compound; system; method; remark; electron affinity [eV]
BiCl3 (bismuth chloride); sheet; LDA; -; 4.52
AuHO2; sheet, uniaxial strain of -1.5% parallel to the shortest primitive vector; PBE; doubtful; 4.89
HfTiS2Se2; sheet, +2% in-plane biaxial strain; MS2; -; 5.51
BiGaTe3; sheet; LDA; doubtful; 4.98
SnS2 (tin disulfide); sheet, +1.6% uniaxial strain along the shortest lattice vector, other dimensions fixed; PBEsol; -; 5.33
GeSe (germanium selenide); sheet, +4.8% uniaxial strain along the shortest lattice vector, other dimensions fixed; HSEsol; -; 3.67
GeBi2Te4; sheet, +1% uniaxial strain in its plane, at right angles to a shortest lattice vector; revPBE; doubtful; 4.31
InSbSTe2; sheet; PBEsol; doubtful; 5.27
HfSe2; sheet, on the lattice of HfS2; PBE; -; 5.03
ZrPtS2Se2; sheet; WC; doubtful; 5.27
Sn3MgO4; sheet, +1.5% in-plane biaxial strain; TPSS; doubtful; 1.95
MoSSe; sheet; HSE06@PBE; doubtful; 4.07
Sc2Se2Te; sheet, +1.2% in-plane biaxial strain; r2SCAN; -; 4.55
MoSeTe; sheet; PBE; doubtful; 3.37
SnPt2S6; sheet; PBE; -; 4.46
In6TeSSe4; sheet; PBEsol; doubtful; 4.21
PtS2; sheet; rSCAN; -; 4.71
BiInSb4Te9; sheet, -0.8% in-plane biaxial strain; PBE; doubtful; 4.28
Pt4Tl2Bi3Cl3; sheet; HSE06@PBE; doubtful; 3.68
AsSbSeTe2; sheet; HSEsol; doubtful; 4.96
WSSe; sheet; PBEsol; doubtful; 4.00
As6SSe4Te4; sheet; r2SCAN; doubtful; 4.30
BiInSe3; sheet, uniaxial ΔL/L0 = +3.6% along the in-plane direction orthogonal to a shortest lattice vector; PBE; -; 5.05
SnPtSe4; sheet; BLYP; -; 4.43